Computed values

Compound & Symmetry & Functional & Remark & Formation energy [eV atom⁻¹] \\
\hline
In$_{3}$SbS$_{3}$ & Cm & optB86b-vdW & doubtful: it includes the strain energy of another functional's geometry & -0.4 \\